First-principles data

According to hybrid DFT (HSE06), MgCoSnO4 [Imma] has a largest magnitude of the magnetisation integrated over one Co-centred atomic sphere of 2.63 μB.